Relaxed structures from a DFT study of interstitial Be at the Lomer edge dislocation in Si (Fd-3m)

They can include metastable forms and reference structures, such as a clean host or a free molecule. Learned potentials proposed many of the starting structures, and made any amorphous part.

The defect in the dipole's cell (BeSi560, charge +2), relaxed in r2SCAN:
561
Lattice="19.118 -19.3038 -1.9265 19.1181 19.3038 1.9234 0 0 15.3992" pbc="T T T"
Si 19.203 -17.249 -0.001
Si 21.218 -15.865 -0.002
Si 17.396 -15.84 -0.001
Si 15.894 -11.678 0
Si 19.628 -11.738 -0.002
Si 23.468 -11.732 -0.002
Si 12.121 -11.557 -0.001
Si 25.448 -10.369 -0.002
Si 10.194 -10.288 -0.001
Si 14.048 -10.295 -0.002
Si 17.784 -10.317 -0.001
Si 21.552 -10.344 -0.002
Si 8.272 -6.47 0
Si 12.112 -6.471 -0.001
Si 15.821 -6.311 0
Si 19.524 -6.195 -0.002
Si 23.391 -6.163 -0.005
Si 27.351 -6.038 -0.005
Si 31.288 -6.045 -0.003
Si 10.192 -5.236 0
Si 6.49 -5.021 0
Si 13.896 -5.022 -0.001
Si 17.573 -4.815 -0.001
Si 21.388 -4.806 -0.001
Si 25.29 -4.739 0.001
Si 33.345 -4.745 0
Si 29.321 -4.588 0.005
Si 9.001 -1.243 -0.001
Si 11.383 -1.244 0
Si 5.412 -0.765 0
Si 14.969 -0.764 -0.001
Si 1.545 -0.71 0
Si 18.836 -0.711 0
Si 22.696 -0.669 0.005
Si 35.915 -0.671 -0.002
Si 31.987 -0.563 0.003
Si 26.612 -0.54 0.054
Si 18.854 -18.592 1.924
Si 17.583 -14.484 1.924
Si 21.396 -14.495 1.923
Si 19.534 -13.105 1.923
Si 23.397 -13.134 1.923
Si 15.831 -12.99 1.924
Si 10.193 -9.009 1.925
Si 14.045 -9.012 1.924
Si 17.78 -8.983 1.924
Si 21.55 -8.951 1.921
Si 25.448 -8.933 1.922
Si 29.313 -8.928 1.922
Si 8.261 -7.745 1.925
Si 12.125 -7.745 1.924
Si 15.89 -7.624 1.924
Si 19.625 -7.56 1.923
Si 23.471 -7.566 1.922
Si 27.375 -7.484 1.924
Si 10.192 -3.991 1.924
Si 6.583 -3.721 1.925
Si 13.801 -3.722 1.924
Si 17.381 -3.46 1.923
Si 21.206 -3.437 1.923
Si 25.155 -3.337 1.92
Si 33.477 -3.349 1.925
Si 29.344 -3.125 1.925
Si 8.504 -2.475 1.924
Si 11.881 -2.476 1.925
Si 4.987 -2.097 1.925
Si 15.396 -2.096 1.924
Si 19.191 -2.052 1.925
Si 23.045 -2.018 1.928
Si 35.577 -2.021 1.924
Si 27.089 -1.927 1.95
Si 31.585 -1.901 1.93
Si 7.938 1.896 1.924
Si 12.444 1.895 1.924
Si 3.94 2.022 1.925
Si 16.442 2.022 1.925
Si 20.295 2.055 1.927
Si 24.079 2.109 1.939
Si 34.529 2.099 1.925
Si 31.014 2.481 1.937
Si 10.19 3.111 1.924
Si 6.044 3.344 1.924
Si 14.337 3.344 1.924
Si 18.281 3.44 1.925
Si 22.095 3.472 1.926
Si 25.677 3.732 1.922
Si 32.937 3.727 1.923
Si 29.321 3.989 1.917
Si 8.256 7.483 1.924
Si 12.13 7.482 1.924
Si 16.035 7.57 1.925
Si 19.875 7.567 1.925
Si 23.608 7.63 1.926
Si 27.38 7.752 1.925
Si 10.193 8.925 1.924
Si 14.055 8.933 1.925
Si 17.951 8.959 1.925
Si 21.718 8.989 1.924
Si 25.454 9.013 1.923
Si 23.682 12.995 1.924
Si 16.118 13.133 1.924
Si 19.979 13.109 1.925
Si 18.116 14.497 1.925
Si 21.929 14.489 1.924
Si 27.606 2.503 1.954
Si 19.204 -17.249 3.848
Si 21.219 -15.865 3.848
Si 17.397 -15.84 3.848
Si 15.894 -11.678 3.849
Si 19.629 -11.737 3.848
Si 23.468 -11.731 3.847
Si 12.121 -11.561 3.848
Si 25.449 -10.368 3.848
Si 10.193 -10.291 3.849
Si 14.047 -10.297 3.849
Si 17.784 -10.317 3.849
Si 21.553 -10.342 3.847
Si 8.272 -6.47 3.849
Si 12.113 -6.47 3.849
Si 15.821 -6.312 3.848
Si 19.526 -6.193 3.847
Si 23.394 -6.162 3.845
Si 27.352 -6.036 3.847
Si 31.282 -6.039 3.848
Si 10.193 -5.236 3.849
Si 6.49 -5.021 3.849
Si 13.896 -5.022 3.849
Si 17.573 -4.816 3.848
Si 21.391 -4.806 3.848
Si 25.291 -4.738 3.848
Si 33.343 -4.744 3.85
Si 9.001 -1.243 3.849
Si 11.382 -1.244 3.849
Si 5.412 -0.765 3.85
Si 14.97 -0.764 3.849
Si 1.544 -0.71 3.85
Si 18.839 -0.71 3.849
Si 35.911 -0.668 3.848
Si 7.545 0.546 3.849
Si 12.837 0.546 3.849
Si 3.606 0.669 3.85
Si 16.777 0.669 3.849
Si 34.106 0.766 3.849
Si 10.192 4.572 3.849
Si 6.169 4.742 3.849
Si 14.214 4.741 3.849
Si 18.106 4.81 3.849
Si 33.021 5.026 3.849
Si 29.308 5.235 3.848
Si 8.23 6.036 3.849
Si 12.152 6.036 3.849
Si 16.104 6.169 3.849
Si 19.967 6.201 3.85
Si 23.674 6.313 3.848
Si 27.391 6.473 3.847
Si 31.233 6.468 3.845
Si 17.956 10.348 3.849
Si 21.724 10.323 3.849
Si 25.457 10.296 3.849
Si 14.06 10.367 3.849
Si 16.038 11.733 3.85
Si 19.878 11.743 3.849
Si 23.613 11.683 3.848
Si 22.121 15.844 3.849
Si 18.298 15.866 3.849
Si 20.312 17.251 3.849
Si 29.318 -4.58 3.853
Si 22.709 -0.666 3.852
Si 26.658 -0.54 3.851
Si 31.974 -0.547 3.851
Si 20.647 0.712 3.85
Si 24.518 0.764 3.851
Si 28.131 1.234 3.852
Si 30.512 1.238 3.852
Si 21.919 4.823 3.853
Si 25.605 5.03 3.853
Si 12.133 11.816 3.851
Si 18.854 -18.592 5.773
Si 17.583 -14.484 5.772
Si 21.397 -14.495 5.773
Si 19.535 -13.104 5.773
Si 23.397 -13.134 5.772
Si 15.83 -12.991 5.773
Si 10.193 -9.009 5.773
Si 14.045 -9.012 5.773
Si 17.781 -8.982 5.773
Si 21.551 -8.95 5.772
Si 25.448 -8.933 5.772
Si 29.313 -8.927 5.772
Si 8.261 -7.744 5.774
Si 12.124 -7.745 5.773
Si 15.89 -7.624 5.773
Si 19.626 -7.559 5.773
Si 23.472 -7.564 5.772
Si 27.376 -7.484 5.772
Si 10.192 -3.991 5.774
Si 6.583 -3.72 5.774
Si 13.802 -3.721 5.774
Si 17.381 -3.46 5.772
Si 21.207 -3.436 5.773
Si 25.158 -3.339 5.772
Si 33.471 -3.345 5.772
Si 29.322 -3.111 5.772
Si 8.504 -2.476 5.774
Si 11.881 -2.477 5.774
Si 4.987 -2.097 5.775
Si 15.397 -2.096 5.773
Si 19.19 -2.053 5.773
Si 23.05 -2.022 5.773
Si 35.575 -2.021 5.772
Si 27.062 -1.904 5.772
Si 31.576 -1.899 5.772
Si 7.938 1.896 5.774
Si 12.444 1.896 5.774
Si 3.94 2.022 5.774
Si 16.443 2.022 5.774
Si 20.298 2.057 5.773
Si 24.096 2.101 5.773
Si 34.529 2.101 5.772
Si 27.62 2.483 5.772
Si 31.007 2.479 5.773
Si 10.191 3.112 5.774
Si 6.044 3.344 5.774
Si 14.338 3.343 5.774
Si 18.282 3.439 5.773
Si 22.107 3.462 5.773
Si 25.695 3.721 5.772
Si 32.931 3.721 5.772
Si 29.315 3.987 5.772
Si 8.256 7.484 5.774
Si 12.129 7.483 5.774
Si 16.035 7.57 5.774
Si 19.875 7.568 5.773
Si 23.612 7.626 5.773
Si 27.38 7.748 5.772
Si 10.192 8.927 5.774
Si 14.055 8.933 5.774
Si 17.951 8.959 5.774
Si 21.721 8.986 5.773
Si 25.456 9.011 5.773
Si 23.682 12.995 5.773
Si 16.116 13.134 5.775
Si 19.978 13.11 5.773
Si 18.114 14.497 5.774
Si 21.929 14.489 5.774
Si 19.203 -17.249 7.697
Si 21.218 -15.865 7.697
Si 17.396 -15.84 7.697
Si 15.894 -11.678 7.697
Si 19.629 -11.737 7.698
Si 23.468 -11.731 7.697
Si 12.121 -11.557 7.698
Si 25.448 -10.368 7.697
Si 10.193 -10.288 7.698
Si 14.048 -10.295 7.699
Si 17.784 -10.316 7.697
Si 21.553 -10.342 7.697
Si 8.272 -6.47 7.698
Si 12.112 -6.47 7.698
Si 15.822 -6.31 7.697
Si 19.525 -6.194 7.698
Si 23.394 -6.162 7.699
Si 27.352 -6.036 7.697
Si 31.282 -6.039 7.696
Si 10.192 -5.236 7.699
Si 6.49 -5.021 7.699
Si 13.896 -5.022 7.698
Si 17.574 -4.815 7.697
Si 21.391 -4.806 7.697
Si 25.292 -4.738 7.696
Si 33.343 -4.744 7.695
Si 29.317 -4.58 7.691
Si 9.001 -1.243 7.698
Si 11.382 -1.244 7.699
Si 5.412 -0.765 7.699
Si 14.97 -0.764 7.698
Si 1.544 -0.71 7.699
Si 18.839 -0.71 7.697
Si 22.71 -0.666 7.694
Si 35.911 -0.668 7.696
Si 26.658 -0.541 7.694
Si 31.974 -0.547 7.693
Si 7.545 0.546 7.699
Si 12.837 0.546 7.698
Si 3.606 0.669 7.699
Si 16.777 0.669 7.698
Si 20.646 0.712 7.696
Si 24.519 0.764 7.695
Si 34.106 0.766 7.694
Si 28.13 1.234 7.692
Si 30.512 1.238 7.693
Si 10.191 4.573 7.699
Si 6.169 4.742 7.699
Si 14.214 4.741 7.699
Si 18.105 4.81 7.698
Si 21.918 4.824 7.694
Si 25.605 5.029 7.692
Si 33.02 5.026 7.694
Si 29.308 5.236 7.695
Si 8.23 6.037 7.699
Si 12.152 6.036 7.699
Si 16.104 6.169 7.698
Si 19.966 6.201 7.697
Si 23.674 6.312 7.698
Si 27.391 6.473 7.698
Si 31.233 6.468 7.699
Si 17.956 10.348 7.699
Si 21.723 10.324 7.697
Si 25.457 10.296 7.697
Si 14.06 10.368 7.699
Si 16.038 11.733 7.699
Si 19.878 11.744 7.698
Si 23.613 11.683 7.698
Si 12.132 11.817 7.699
Si 22.12 15.844 7.698
Si 18.297 15.867 7.698
Si 20.311 17.251 7.698
Si 18.855 -18.592 9.622
Si 17.581 -14.485 9.622
Si 21.395 -14.495 9.622
Si 19.534 -13.104 9.622
Si 23.396 -13.134 9.622
Si 15.831 -12.988 9.622
Si 10.193 -9.007 9.623
Si 14.047 -9.008 9.622
Si 17.78 -8.983 9.623
Si 21.55 -8.951 9.623
Si 25.448 -8.934 9.623
Si 29.313 -8.928 9.623
Si 8.261 -7.743 9.624
Si 12.125 -7.743 9.623
Si 15.892 -7.622 9.622
Si 19.625 -7.56 9.622
Si 23.471 -7.565 9.623
Si 27.375 -7.484 9.621
Si 10.192 -3.991 9.624
Si 6.583 -3.721 9.624
Si 13.801 -3.722 9.623
Si 17.381 -3.46 9.622
Si 21.206 -3.437 9.621
Si 25.155 -3.337 9.624
Si 33.477 -3.35 9.62
Si 29.344 -3.124 9.62
Si 8.504 -2.476 9.623
Si 11.881 -2.476 9.624
Si 4.987 -2.097 9.624
Si 15.396 -2.096 9.622
Si 19.19 -2.052 9.622
Si 23.046 -2.019 9.617
Si 35.577 -2.021 9.62
Si 27.087 -1.927 9.596
Si 31.585 -1.901 9.614
Si 7.938 1.896 9.624
Si 12.443 1.895 9.623
Si 3.94 2.022 9.624
Si 16.441 2.023 9.622
Si 20.295 2.055 9.619
Si 24.078 2.109 9.606
Si 34.529 2.099 9.618
Si 27.605 2.503 9.59
Si 31.013 2.481 9.608
Si 10.19 3.112 9.623
Si 6.044 3.344 9.623
Si 14.337 3.344 9.623
Si 18.28 3.44 9.622
Si 22.094 3.472 9.619
Si 25.676 3.731 9.624
Si 32.937 3.726 9.62
Si 29.321 3.989 9.626
Si 8.256 7.484 9.624
Si 12.129 7.483 9.624
Si 16.035 7.571 9.623
Si 19.876 7.567 9.622
Si 23.608 7.631 9.618
Si 27.38 7.752 9.62
Si 10.192 8.927 9.624
Si 14.055 8.934 9.623
Si 17.952 8.958 9.623
Si 21.718 8.99 9.621
Si 25.454 9.013 9.622
Si 23.681 12.995 9.622
Si 16.116 13.134 9.623
Si 19.978 13.11 9.623
Si 18.114 14.497 9.623
Si 21.929 14.489 9.623
Si 19.201 -17.251 11.548
Si 21.216 -15.865 11.547
Si 17.395 -15.839 11.547
Si 15.893 -11.678 11.548
Si 19.628 -11.738 11.547
Si 23.468 -11.732 11.547
Si 12.125 -11.551 11.548
Si 25.448 -10.369 11.547
Si 10.194 -10.286 11.548
Si 14.051 -10.29 11.548
Si 17.784 -10.317 11.548
Si 21.552 -10.344 11.547
Si 8.272 -6.47 11.549
Si 12.113 -6.47 11.548
Si 15.821 -6.311 11.548
Si 19.524 -6.195 11.547
Si 23.391 -6.164 11.55
Si 27.352 -6.038 11.549
Si 31.288 -6.045 11.547
Si 10.192 -5.236 11.549
Si 6.49 -5.021 11.549
Si 13.896 -5.021 11.548
Si 17.573 -4.815 11.547
Si 21.388 -4.806 11.546
Si 25.29 -4.739 11.544
Si 33.345 -4.745 11.545
Si 29.321 -4.588 11.539
Si 9.001 -1.243 11.548
Si 11.382 -1.244 11.549
Si 5.412 -0.765 11.549
Si 14.969 -0.765 11.547
Si 1.545 -0.711 11.549
Si 18.836 -0.711 11.547
Si 22.695 -0.67 11.54
Si 35.915 -0.671 11.546
Si 31.988 -0.563 11.541
Si 26.609 -0.539 11.491
Si 7.545 0.546 11.549
Si 12.837 0.547 11.548
Si 3.606 0.669 11.549
Si 16.775 0.671 11.547
Si 20.641 0.717 11.546
Si 24.481 0.79 11.538
Si 34.112 0.768 11.544
Si 30.56 1.245 11.543
Si 28.171 1.261 11.518
Si 10.191 4.572 11.548
Si 6.169 4.741 11.549
Si 14.214 4.741 11.548
Si 18.105 4.81 11.547
Si 21.918 4.825 11.545
Si 25.596 5.046 11.539
Si 33.02 5.029 11.543
Si 29.307 5.243 11.544
Si 8.23 6.036 11.548
Si 12.152 6.036 11.548
Si 16.104 6.169 11.548
Si 19.966 6.202 11.547
Si 23.664 6.326 11.547
Si 27.388 6.482 11.549
Si 17.956 10.348 11.548
Si 21.722 10.324 11.546
Si 25.455 10.298 11.546
Si 14.06 10.367 11.548
Si 16.038 11.733 11.548
Si 19.877 11.744 11.547
Si 23.611 11.685 11.547
Si 12.133 11.816 11.546
Si 22.121 15.844 11.548
Si 18.298 15.866 11.548
Si 20.312 17.251 11.547
Si 31.235 6.475 11.55
Si 18.855 -18.592 13.474
Si 17.582 -14.485 13.473
Si 21.395 -14.496 13.472
Si 19.534 -13.105 13.472
Si 23.396 -13.134 13.472
Si 15.831 -12.988 13.474
Si 10.193 -9.007 13.474
Si 14.047 -9.008 13.474
Si 17.78 -8.983 13.473
Si 21.549 -8.953 13.472
Si 25.447 -8.935 13.472
Si 29.314 -8.93 13.472
Si 8.261 -7.743 13.474
Si 12.125 -7.744 13.473
Si 15.892 -7.622 13.474
Si 19.625 -7.561 13.472
Si 23.469 -7.569 13.472
Si 27.376 -7.487 13.472
Si 10.192 -3.991 13.474
Si 6.583 -3.721 13.474
Si 13.8 -3.722 13.474
Si 17.377 -3.461 13.472
Si 21.195 -3.44 13.472
Si 33.482 -3.353 13.472
Si 25.103 -3.342 13.472
Si 29.363 -3.138 13.471
Si 8.504 -2.475 13.474
Si 11.88 -2.476 13.474
Si 4.987 -2.097 13.475
Si 15.394 -2.096 13.473
Si 19.183 -2.051 13.473
Si 23.022 -2.006 13.472
Si 27.062 -1.966 13.472
Si 35.579 -2.021 13.472
Si 31.594 -1.9 13.472
Be 27.466 0.289 13.471
Si 7.938 1.896 13.474
Si 12.444 1.896 13.473
Si 3.938 2.022 13.474
Si 16.443 2.021 13.473
Si 20.293 2.057 13.472
Si 24.082 2.109 13.473
Si 34.528 2.097 13.471
Si 31.03 2.469 13.472
Si 27.601 2.552 13.471
Si 10.19 3.112 13.473
Si 6.043 3.344 13.473
Si 14.338 3.344 13.474
Si 18.279 3.443 13.473
Si 22.097 3.474 13.473
Si 32.942 3.735 13.471
Si 25.649 3.759 13.472
Si 29.359 3.998 13.471
Si 8.256 7.483 13.474
Si 12.129 7.482 13.473
Si 16.036 7.57 13.473
Si 19.875 7.567 13.473
Si 23.607 7.634 13.473
Si 27.378 7.756 13.472
Si 10.193 8.925 13.473
Si 14.055 8.933 13.473
Si 17.951 8.959 13.473
Si 21.716 8.992 13.473
Si 25.453 9.017 13.472
Si 23.681 12.996 13.473
Si 16.118 13.133 13.473
Si 19.979 13.109 13.473
Si 18.115 14.497 13.473
Si 21.929 14.489 13.473
Si 7.545 0.546 15.399
Si 12.837 0.547 15.398
Si 3.606 0.669 15.399
Si 16.776 0.671 15.399
Si 20.641 0.718 15.399
Si 24.485 0.788 15.407
Si 34.112 0.768 15.399
Si 30.56 1.246 15.401
Si 28.17 1.262 15.426
Si 10.191 4.572 15.399
Si 6.169 4.741 15.398
Si 14.214 4.74 15.399
Si 18.105 4.81 15.399
Si 21.917 4.825 15.401
Si 25.597 5.044 15.405
Si 33.02 5.029 15.4
Si 29.307 5.244 15.399
Si 8.23 6.036 15.398
Si 12.152 6.035 15.398
Si 16.104 6.169 15.399
Si 19.965 6.203 15.399
Si 23.665 6.324 15.398
Si 27.388 6.482 15.396
Si 31.235 6.475 15.393
Si 17.957 10.347 15.399
Si 21.722 10.324 15.399
Si 25.456 10.298 15.398
Si 14.061 10.366 15.398
Si 16.039 11.732 15.398
Si 19.877 11.744 15.398
Si 23.612 11.684 15.398
Si 12.134 11.814 15.398
Si 22.121 15.844 15.398
Si 18.3 15.865 15.398
Si 20.313 17.252 15.398
